DFT results

crystal	case	method	remark	result
bulk ZnO (P63mc) in which zirconium occupies 2.78% of the zinc positions (impurity density 1.2×10²¹ cm⁻³)	periodic charge-neutral doping, pristine r2SCAN lattice constants	r2SCAN	not checked against measurements	mean stress-free linear lattice strain 0.571 %; lattice strain Δc/c₀ at zero stress 0.416 %; in-plane lattice strain (⊥ c) on relaxing the cell 0.649 %; linear lattice strain per unit dopant concentration 4.86 Å3; calculated strain-induced band-gap shift (dopant lattice strain only) -0.023 eV
Ge (Fd-3m) with Pb on 3.12% of the Ge sites (1.4×10²¹ cm⁻³)	periodic array of neutral dopants, at the undoped r2SCAN lattice	r2SCAN	-	mean stress-free linear lattice strain 0.693 %; linear lattice strain per unit dopant concentration 5.07 Å3
In-site-doped InGaZnO<sub>4</sub> (R3m, Al/(Al + In) = 6.25 at.%, N_Al = 7.7×10²⁰ cm⁻³)	periodically doped crystal with unmixed Ga and Zn layers, dopants neutral, r2SCAN cell kept as before doping	r2SCAN	not checked against measurements	mean stress-free linear lattice strain -0.287 %; lattice strain Δc/c₀ at zero stress -0.073 %; in-plane lattice strain (⊥ c) on relaxing the cell -0.393 %; linear lattice strain per unit dopant concentration -3.74 Å3; calculated strain-induced band-gap shift (dopant lattice strain only) 0.028 eV